DFT results

BiSbN2F2, free-standing 2D crystal by HSE06+D3(BJ) → calculated E_gap 2.88 eV